Compound, Space group, Functional, Remark, Density of states N(E) averaged over approximately EF ± 0.4 eV [states/eV per atom], Largest on-site spin moment [μB]
rhombohedral LiRhF₆, R3̄, GGA-PBEsol, "doubtful: a missing or small moment may come from starting with too little spin, or none", 0.897, 0.000